Relaxed structures from a DFT study of interstitial O at the threading mixed (a+c) dislocation in GaN (P63mc)

They can include metastable forms and reference structures, such as a clean host or a free molecule. Learned potentials proposed many of the starting structures, and made any amorphous part.

The defect in the dipole's cell (Ga336N336O, charge -1, net moment 1 μB), relaxed in r2SCAN:
673
Lattice="19.2073 -19.3712 2.4399 18.9034 19.3712 -3.2153 0 0 10.3674" pbc="T T T"
N 21.732 9.205 -1.763
N 16.998 11.978 -1.831
N 23.364 11.983 -1.773
N 20.204 11.973 -1.73
N 15.603 14.805 -1.665
N 18.799 14.758 -1.602
N 21.967 14.753 -1.605
Ga 28.055 7.443 -1.493
Ga 13.696 10.165 -1.545
Ga 15.308 7.292 -1.376
Ga 26.468 10.152 -1.358
N 20.667 17.532 -1.395
N 17.499 17.565 -1.389
Ga 16.919 10.106 -1.254
Ga 15.384 12.916 -1.25
Ga 24.934 7.408 -1.194
Ga 23.323 10.146 -1.164
Ga 24.962 12.906 -1.167
Ga 26.643 4.695 -1.128
Ga 18.564 7.344 -1.133
Ga 21.777 7.378 -1.079
Ga 20.14 10.123 -1.129
Ga 18.613 12.889 -1.087
Ga 21.806 12.897 -1.062
Ga 20.345 4.61 -0.917
Ga 23.525 4.638 -0.945
Ga 17.237 15.696 -0.912
Ga 20.413 15.669 -0.896
Ga 28.615 2.067 -0.844
Ga 32.181 1.209 -0.674
Ga 22.296 1.865 -0.651
Ga 25.459 1.904 -0.721
Ga 19.118 18.452 -0.675
Ga 35.35 1.004 -0.625
Ga 19.135 1.826 -0.633
Ga 27.352 -0.826 -0.41
N 7.089 4.638 -0.28
N 32.614 4.827 -0.324
Ga 12.852 0.541 -0.126
Ga 34.169 3.777 -0.117
N 10.363 4.577 -0.112
N 8.864 7.389 -0.074
Ga 9.891 0.841 0.037
N 31.359 -4.417 0.128
Ga 29.497 -3.606 0.135
Ga 3.585 0.92 0.068
Ga 6.747 0.911 0.05
N 10.521 10.189 0.073
N 12.127 7.323 0.216
Ga 16.783 -3.798 0.311
Ga 5.454 3.694 0.269
Ga 8.664 3.665 0.334
N 29.562 4.801 0.309
N 13.729 4.41 0.409
Ga 7.214 6.466 0.448
N 13.734 10.176 0.429
N 27.997 7.462 0.45
Ga 11.935 3.578 0.56
Ga 10.434 6.416 0.636
N 15.339 7.285 0.597
N 26.422 10.175 0.587
Ga 31.301 -6.322 0.695
N 12.205 -4.777 0.732
Ga 31.219 4.101 0.723
N 16.936 10.117 0.711
N 15.395 12.951 0.712
Ga 15.399 -6.589 0.834
N 26.613 4.676 0.815
N 18.579 7.327 0.829
N 24.909 7.407 0.752
N 20.135 10.129 0.828
N 23.298 10.158 0.786
N 24.914 12.94 0.782
N 10.65 -7.442 0.895
N 17.13 4.507 0.926
Ga 29.623 6.598 0.923
N 21.775 7.369 0.875
Ga 12.086 9.209 0.86
N 18.597 12.912 0.872
N 21.774 12.923 0.891
N 20.367 4.579 1.043
N 23.532 4.616 1.006
Ga 13.681 6.295 1.019
N 17.166 15.725 1.038
Ga 13.85 -9.272 1.082
N 33.545 -1.661 1.088
N 28.643 1.994 1.108
Ga 28.033 9.261 1.078
Ga 13.693 12.059 1.088
N 20.36 15.703 1.058
N 7.567 -7.397 1.25
Ga 13.846 -4.066 1.189
N 25.483 1.869 1.235
Ga 15.286 9.178 1.199
Ga 12.282 -6.59 1.343
N 9.239 -4.673 1.279
Ga 33.236 -3.545 1.329
N 35.371 1.031 1.336
N 32.23 1.292 1.283
N 16.004 1.644 1.347
N 19.159 1.783 1.325
N 22.321 1.833 1.305
Ga 26.523 6.517 1.322
N 19.068 18.491 1.278
N 30.305 -0.606 1.385
Ga 28.228 3.83 1.415
Ga 16.961 6.403 1.407
Ga 18.527 9.195 1.419
Ga 24.898 9.236 1.354
Ga 16.956 11.975 1.39
Ga 10.7 -9.247 1.512
N 6.187 -4.616 1.514
N 27.351 -0.863 1.537
Ga 23.389 6.472 1.521
Ga 21.736 9.217 1.468
Ga 20.182 11.97 1.497
Ga 23.362 11.982 1.46
Ga 15.46 14.797 1.468
N 11.209 -1.989 1.568
N 21.06 -0.962 1.638
N 24.215 -0.926 1.587
Ga 15.599 3.518 1.58
Ga 20.203 6.447 1.551
Ga 18.739 14.742 1.612
Ga 21.935 14.741 1.623
N 8.075 -1.854 1.696
N 14.76 -1.361 1.702
N 17.889 -1.052 1.712
Ga 18.811 3.655 1.738
Ga 25.152 3.729 1.668
Ga 9.177 -6.512 1.793
N 4.923 -1.836 1.781
Ga 35.189 -0.845 1.798
N 12.832 0.571 1.803
Ga 22.004 3.697 1.758
N 34.156 3.848 1.82
Ga 17.45 17.543 1.844
Ga 20.627 17.514 1.83
Ga 10.841 -3.827 1.858
N 22.993 -3.711 1.904
N 26.179 -3.68 1.895
Ga 32.123 -0.615 1.889
Ga 27.146 1.027 1.931
N 19.852 -3.746 2
N 3.609 0.941 2.024
N 6.77 0.938 2.005
N 9.905 0.882 1.988
Ga 23.957 0.949 2.013
Ga 30.334 1.409 1.951
N 23.081 -14.728 2.128
N 24.801 -6.47 2.127
Ga 7.787 -3.713 2.15
N 29.431 -3.592 2.077
Ga 17.661 0.835 2.095
Ga 20.795 0.913 2.06
Ga 33.839 1.999 2.11
N 19.916 -14.719 2.2
N 24.831 -11.976 2.243
N 23.266 -9.233 2.242
N 21.612 -6.491 2.166
N 28.041 -6.433 2.249
N 16.761 -3.879 2.247
Ga 14.652 0.581 2.247
N 5.479 3.716 2.227
N 21.636 -11.984 2.268
N 26.481 -9.212 2.29
Ga 4.665 -3.696 2.279
Ga 22.69 -1.84 2.347
Ga 25.85 -1.796 2.307
Ga 29.008 -1.698 2.263
N 8.695 3.699 2.296
N 16.794 -14.66 2.397
N 18.482 -11.971 2.438
N 20.093 -9.25 2.353
N 18.47 -6.536 2.364
Ga 19.538 -1.882 2.422
Ga 12.882 -1.401 2.407
Ga 9.717 -1.003 2.393
N 7.234 6.48 2.408
Ga 19.623 -18.443 2.546
Ga 16.383 -2.034 2.527
Ga 3.375 -0.924 2.514
Ga 6.541 -0.932 2.466
N 11.968 3.6 2.518
N 31.102 3.726 2.529
N 16.945 -9.251 2.622
N 31.349 -6.353 2.647
Ga 24.62 -4.593 2.61
N 10.47 6.432 2.603
Ga 21.486 -15.684 2.734
Ga 21.463 -4.627 2.662
Ga 27.836 -4.531 2.676
Ga 11.568 1.704 2.717
Ga 5.224 1.849 2.723
Ga 8.394 1.819 2.732
Ga 18.349 -15.669 2.85
N 15.354 -11.92 2.764
Ga 23.226 -7.378 2.817
N 15.34 -6.559 2.773
Ga 18.375 -4.684 2.847
Ga 2.055 1.845 2.751
N 12.121 9.202 2.833
Ga 20.068 -12.921 2.946
Ga 23.227 -12.911 2.851
Ga 21.695 -10.158 2.929
Ga 24.872 -10.132 2.893
Ga 20.081 -7.415 2.939
Ga 26.428 -7.34 2.857
Ga 7.105 4.611 2.943
Ga 32.689 4.673 2.905
N 29.57 6.5 2.859
Ga 28.084 -10.119 3.016
N 13.794 -9.24 3.023
N 13.726 -3.775 3.006
N 13.742 6.304 2.998
N 27.987 9.22 3.018
Ga 18.553 -10.168 3.12
Ga 29.678 -7.287 3.109
Ga 10.367 4.536 3.101
Ga 8.849 7.374 3.144
N 13.7 12.11 3.06
Ga 16.942 -12.89 3.188
N 12.213 -11.896 3.222
Ga 16.969 -7.44 3.235
N 15.313 9.186 3.17
N 12.219 -6.528 3.282
Ga 15.314 -4.723 3.328
Ga 31.256 -4.472 3.262
N 33.088 -3.583 3.284
N 28.13 3.734 3.349
N 26.467 6.472 3.265
N 24.87 9.219 3.3
Ga 10.473 10.184 3.29
N 16.985 6.386 3.373
Ga 12.086 7.309 3.426
N 18.542 9.192 3.38
N 21.73 9.208 3.421
N 16.981 11.993 3.355
N 23.362 11.984 3.41
N 15.591 14.842 3.45
Ga 15.424 -10.139 3.459
N 10.644 -9.21 3.454
N 15.541 3.527 3.52
N 20.192 6.425 3.508
N 23.353 6.443 3.472
N 20.198 11.978 3.454
Ga 13.854 -12.781 3.629
N 25.082 3.681 3.615
Ga 13.764 4.427 3.643
Ga 29.768 4.691 3.571
Ga 13.676 10.194 3.629
N 18.801 14.764 3.57
N 21.967 14.755 3.575
Ga 13.843 -7.45 3.678
N 9.116 -6.467 3.736
N 35.127 -0.824 3.738
N 18.768 3.626 3.697
N 21.951 3.657 3.712
Ga 28.073 7.417 3.696
N 10.742 -3.74 3.793
N 32.09 -0.6 3.827
Ga 15.302 7.302 3.805
Ga 26.474 10.142 3.827
N 20.661 17.54 3.786
N 17.486 17.599 3.803
Ga 12.274 -10.113 3.885
N 27.048 0.974 3.889
N 30.23 1.271 3.867
Ga 16.911 10.117 3.927
Ga 15.366 12.955 3.913
Ga 12.355 -4.732 3.978
N 17.609 0.793 4.044
N 20.733 0.864 4.012
N 23.88 0.899 3.967
Ga 18.561 7.348 4.049
Ga 24.938 7.408 3.99
Ga 23.324 10.146 4.019
Ga 24.963 12.903 4.017
Ga 10.718 -7.425 4.141
N 7.718 -3.661 4.095
N 33.838 2.072 4.051
Ga 17.086 4.561 4.138
Ga 26.649 4.698 4.059
Ga 21.776 7.38 4.104
Ga 20.137 10.126 4.053
Ga 18.608 12.896 4.096
Ga 21.805 12.899 4.12
N 4.607 -3.655 4.229
N 28.898 -1.746 4.216
N 14.613 0.553 4.18
Ga 23.524 4.642 4.238
N 22.619 -1.892 4.299
N 25.768 -1.85 4.262
Ga 33.474 -1.746 4.295
N 12.823 -1.322 4.342
Ga 20.342 4.612 4.267
Ga 17.264 15.717 4.251
Ga 20.419 15.674 4.283
N 19.476 -1.938 4.375
N 6.481 -0.884 4.421
N 9.657 -0.95 4.353
Ga 28.581 2.059 4.357
N 19.645 -18.421 4.504
Ga 7.593 -7.398 4.492
Ga 9.268 -4.698 4.524
N 16.375 -2.115 4.477
N 3.322 -0.884 4.467
Ga 32.151 1.276 4.486
Ga 19.129 1.828 4.55
Ga 22.286 1.868 4.532
Ga 25.439 1.913 4.456
Ga 19.115 18.464 4.51
N 21.387 -4.675 4.611
N 24.533 -4.638 4.563
N 27.681 -4.591 4.614
Ga 30.306 -0.559 4.616
Ga 35.321 0.978 4.566
Ga 15.98 1.721 4.569
N 21.505 -15.665 4.688
N 11.503 1.79 4.675
N 2.008 1.885 4.705
N 5.18 1.889 4.678
N 8.354 1.868 4.688
N 18.358 -15.645 4.798
N 23.235 -12.898 4.805
N 23.19 -7.402 4.77
N 26.408 -7.366 4.819
N 18.285 -4.747 4.79
Ga 6.176 -4.63 4.75
Ga 11.155 -2.075 4.803
Ga 24.172 -0.885 4.815
Ga 27.29 -0.792 4.764
N 32.563 4.767 4.833
N 20.06 -12.907 4.895
N 21.676 -10.16 4.88
N 24.87 -10.135 4.851
N 20.027 -7.439 4.886
Ga 8.041 -1.886 4.923
Ga 14.727 -1.282 4.94
Ga 17.864 -0.992 4.935
Ga 21.027 -0.922 4.865
N 7.088 4.641 4.905
N 28.096 -10.133 4.981
N 30.752 -4.567 5.045
Ga 4.889 -1.856 5.009
N 16.915 -12.87 5.129
N 18.515 -10.17 5.064
N 29.667 -7.343 5.078
Ga 22.942 -3.679 5.132
Ga 26.08 -3.64 5.13
Ga 29.203 -3.523 5.137
Ga 12.849 0.542 5.058
Ga 34.165 3.787 5.068
N 10.362 4.58 5.072
N 8.868 7.398 5.112
N 16.894 -7.477 5.177
Ga 19.826 -3.71 5.235
Ga 9.889 0.842 5.221
Ga 6.743 0.912 5.234
Ga 18.099 -17.505 5.26
N 15.19 -4.819 5.265
Ga 3.579 0.919 5.253
N 10.53 10.219 5.265
Ga 19.961 -14.76 5.436
Ga 23.112 -14.756 5.358
N 15.362 -10.166 5.399
Ga 21.603 -6.468 5.398
Ga 24.77 -6.441 5.351
N 12.127 7.33 5.401
Ga 21.662 -11.998 5.501
Ga 24.839 -11.984 5.47
Ga 23.267 -9.225 5.472
Ga 26.465 -9.202 5.511
Ga 27.991 -6.381 5.454
Ga 16.775 -3.8 5.496
Ga 5.453 3.695 5.453
Ga 8.663 3.667 5.518
N 29.688 4.679 5.506
Ga 16.86 -14.72 5.632
N 13.777 -12.847 5.561
Ga 20.115 -9.247 5.59
N 13.765 -7.489 5.618
Ga 18.485 -6.514 5.605
N 13.726 4.412 5.591
Ga 7.217 6.471 5.632
N 28.03 7.42 5.632
N 13.75 10.171 5.604
Ga 18.527 -11.996 5.676
Ga 11.933 3.58 5.744
N 12.21 -10.151 5.824
Ga 10.436 6.421 5.819
N 15.341 7.282 5.779
N 26.435 10.159 5.77
Ga 16.985 -9.273 5.866
Ga 31.197 -6.238 5.885
N 12.203 -4.781 5.916
N 24.922 7.399 5.936
N 16.945 10.108 5.893
N 15.444 12.965 5.886
Ga 15.409 -11.98 6.017
Ga 15.395 -6.595 6.019
Ga 31.305 3.769 6.009
N 26.639 4.664 6.001
N 18.582 7.323 6.012
Ga 12.093 9.218 6.04
N 20.142 10.123 6.01
N 23.306 10.152 5.969
N 24.923 12.933 5.965
N 10.65 -7.45 6.079
N 17.131 4.506 6.109
Ga 29.661 6.507 6.082
N 21.779 7.366 6.058
N 18.622 12.908 6.056
N 21.787 12.919 6.074
N 33.591 -1.581 6.233
N 20.368 4.578 6.226
N 23.535 4.618 6.189
Ga 13.681 6.296 6.203
N 17.309 15.733 6.21
N 20.413 15.706 6.238
Ga 13.848 -9.282 6.267
N 32.002 1.874 6.284
N 28.63 1.958 6.311
Ga 28.048 9.23 6.255
Ga 13.744 12.04 6.258
N 7.568 -7.403 6.435
Ga 13.843 -4.071 6.374
N 25.456 1.882 6.413
Ga 15.295 9.17 6.381
Ga 12.287 -11.951 6.472
Ga 12.281 -6.595 6.527
N 9.239 -4.676 6.463
N 30.299 -0.563 6.549
N 35.309 1.097 6.527
N 16.002 1.643 6.531
N 19.154 1.783 6.508
N 22.311 1.834 6.488
Ga 26.539 6.506 6.504
Ga 24.907 9.229 6.536
N 19.104 18.502 6.463
Ga 28.267 3.806 6.589
Ga 16.963 6.4 6.59
Ga 18.535 9.188 6.603
Ga 16.982 11.958 6.567
Ga 23.372 11.976 6.644
Ga 10.706 -9.257 6.698
N 6.187 -4.618 6.697
Ga 33.488 -3.438 6.747
N 27.264 -0.801 6.71
Ga 20.206 6.445 6.735
Ga 23.394 6.472 6.705
Ga 21.743 9.213 6.651
Ga 20.198 11.961 6.68
N 11.208 -1.99 6.752
N 21.046 -0.961 6.822
N 24.185 -0.919 6.769
Ga 15.601 3.517 6.766
Ga 18.826 14.735 6.805
Ga 21.967 14.736 6.809
Ga 15.716 14.757 6.753
N 8.074 -1.854 6.879
N 14.757 -1.362 6.885
N 17.883 -1.053 6.896
Ga 18.812 3.655 6.922
Ga 22.006 3.698 6.942
Ga 25.158 3.737 6.851
Ga 9.179 -6.516 6.977
Ga 10.84 -3.829 7.042
O 28.881 -3.359 6.974
N 4.92 -1.835 6.964
Ga 35.166 -0.773 6.979
N 12.83 0.57 6.987
N 34.141 3.908 7.016
Ga 17.499 17.549 7.017
Ga 20.651 17.516 7.016
N 22.957 -3.711 7.087
N 26.083 -3.672 7.095
N 31.606 -3.309 7.118
Ga 27.105 1.066 7.129
Ga 30.342 1.311 7.142
N 18.051 -17.462 7.214
N 19.837 -3.748 7.185
Ga 31.876 -1.353 7.193
N 3.602 0.944 7.208
N 6.767 0.939 7.189
N 9.903 0.882 7.172
Ga 20.788 0.914 7.244
Ga 23.944 0.955 7.198
N 23.079 -14.728 7.312
N 24.793 -6.469 7.312
Ga 7.788 -3.714 7.333
Ga 17.658 0.834 7.279
Ga 33.736 2.064 7.273
N 19.911 -14.725 7.384
N 24.833 -11.972 7.428
N 23.265 -9.236 7.426
N 21.607 -6.494 7.351
N 28.05 -6.372 7.431
N 16.753 -3.882 7.432
Ga 28.897 -1.563 7.425
Ga 14.651 0.58 7.431
N 5.479 3.718 7.41
N 21.634 -11.987 7.452
N 20.091 -9.254 7.536
N 26.488 -9.2 7.475
N 18.465 -6.541 7.548
Ga 4.667 -3.696 7.46
Ga 22.673 -1.839 7.533
Ga 25.809 -1.786 7.495
N 8.694 3.7 7.48
N 16.794 -14.661 7.574
N 18.479 -11.974 7.621
Ga 19.529 -1.883 7.606
Ga 12.88 -1.401 7.591
Ga 9.717 -1.004 7.577
Ga 6.54 -0.932 7.649
N 7.238 6.486 7.592
Ga 19.611 -18.45 7.733
Ga 16.379 -2.036 7.712
Ga 3.374 -0.922 7.697
N 11.967 3.6 7.701
N 16.938 -9.26 7.807
Ga 21.444 -4.63 7.848
Ga 24.568 -4.597 7.803
N 10.472 6.434 7.786
Ga 21.483 -15.686 7.919
N 31.409 -6.3 7.887
Ga 27.726 -4.504 7.877
Ga 11.567 1.704 7.901
Ga 2.046 1.849 7.934
Ga 8.393 1.819 7.915
Ga 5.221 1.85 7.906
N 31.081 3.853 7.882
Ga 18.341 -15.678 8.031
Ga 23.228 -12.91 8.035
N 15.339 -11.942 7.955
Ga 23.222 -7.383 8
Ga 26.437 -7.327 8.029
N 15.336 -6.564 7.958
Ga 18.366 -4.688 8.032
N 29.545 6.556 8.023
N 12.131 9.201 8.014
Ga 20.065 -12.924 8.129
Ga 21.694 -10.161 8.113
Ga 24.876 -10.127 8.076
Ga 20.078 -7.418 8.122
Ga 7.106 4.614 8.126
Ga 32.668 4.76 8.1
Ga 28.093 -10.104 8.201
N 13.788 -9.248 8.206
N 13.724 -3.778 8.19
N 13.744 6.301 8.181
N 27.979 9.238 8.197
N 13.765 12.054 8.232
Ga 18.551 -10.171 8.303
Ga 29.717 -7.241 8.288
Ga 10.367 4.537 8.284
Ga 8.855 7.381 8.327
Ga 16.939 -12.893 8.373
N 12.213 -11.911 8.405
Ga 16.964 -7.447 8.418
N 15.327 9.168 8.355
N 12.218 -6.533 8.466
Ga 15.31 -4.728 8.513
N 28.121 3.729 8.529
N 26.464 6.473 8.45
N 24.87 9.219 8.483
Ga 10.493 10.194 8.471
Ga 15.414 -10.156 8.641
N 10.648 -9.22 8.637
Ga 31.758 -4.452 8.622
N 16.99 6.38 8.557
Ga 12.088 7.306 8.609
N 18.549 9.186 8.564
N 33.541 -3.474 8.701
N 15.543 3.525 8.705
Ga 29.705 4.774 8.743
N 20.195 6.422 8.692
N 23.353 6.44 8.655
Ga 13.828 -12.85 8.793
N 25.081 3.673 8.799
Ga 13.765 4.425 8.827
Ga 13.841 -7.458 8.862
N 9.119 -6.472 8.919
N 35.2 -0.77 8.93
N 18.771 3.623 8.881
N 21.954 3.654 8.896
N 10.745 -3.742 8.976
N 32.109 -0.682 8.998
Ga 12.273 -10.133 9.07
N 27.081 0.966 9.09
N 30.277 1.246 9.083
Ga 12.355 -4.736 9.162
N 17.614 0.793 9.229
N 20.742 0.863 9.198
N 23.896 0.896 9.154
N 33.817 2.071 9.233
Ga 10.719 -7.434 9.324
N 7.726 -3.663 9.277
Ga 17.089 4.558 9.323
N 4.628 -3.657 9.41
N 28.964 -1.805 9.364
N 14.616 0.553 9.363
N 22.641 -1.891 9.487
N 25.807 -1.848 9.452
Ga 33.599 -1.695 9.516
N 12.827 -1.324 9.526
N 9.661 -0.951 9.536
N 19.487 -1.936 9.56
N 6.489 -0.884 9.604
N 19.623 -18.408 9.69
Ga 7.601 -7.41 9.674
Ga 9.273 -4.702 9.707
N 16.381 -2.113 9.661
N 3.338 -0.881 9.65
N 21.414 -4.668 9.799
N 24.599 -4.629 9.76
N 27.89 -4.553 9.837
Ga 30.33 -0.603 9.837
Ga 15.983 1.719 9.754
N 21.503 -15.661 9.872
Ga 6.189 -4.636 9.934
N 11.506 1.788 9.858
N 2.017 1.889 9.887
N 5.185 1.89 9.861
N 8.357 1.867 9.872
N 18.352 -15.626 9.979
N 23.238 -12.894 9.989
N 24.879 -10.127 10.034
N 23.204 -7.395 9.954
N 26.436 -7.349 9.994
N 18.297 -4.741 9.975
Ga 11.158 -2.077 9.986
Ga 24.199 -0.888 10.002
N 20.064 -12.901 10.078
N 21.682 -10.156 10.063
N 20.036 -7.434 10.069
Ga 8.047 -1.888 10.106
Ga 14.731 -1.281 10.124
Ga 17.872 -0.992 10.119
Ga 21.041 -0.923 10.05
N 18.521 -10.162 10.247
N 28.111 -10.115 10.166
Ga 4.901 -1.858 10.193
N 16.921 -12.853 10.314
N 29.723 -7.294 10.256
Ga 22.978 -3.678 10.319
Ga 26.175 -3.632 10.314
Ga 18.072 -17.479 10.442
N 16.9 -7.467 10.36
N 15.196 -4.814 10.449
Ga 19.842 -3.708 10.419
Ga 23.112 -14.754 10.541
Ga 24.788 -6.438 10.538
Ga 19.959 -14.754 10.618
N 15.369 -10.144 10.58
Ga 21.613 -6.465 10.582
N 13.78 -12.792 10.734
Ga 21.665 -11.994 10.685
Ga 24.842 -11.98 10.653
Ga 23.274 -9.22 10.656
Ga 26.473 -9.195 10.697
Ga 28.02 -6.395 10.656
Ga 16.856 -14.701 10.82
Ga 20.121 -9.242 10.773
N 13.769 -7.48 10.802
Ga 18.492 -6.509 10.788
Ga 18.533 -11.987 10.861
N 12.209 -10.13 11.009
Ga 16.993 -9.262 11.047
Ga 15.416 -11.955 11.188
Ga 12.275 -11.929 11.645
N 18.068 -17.441 12.395
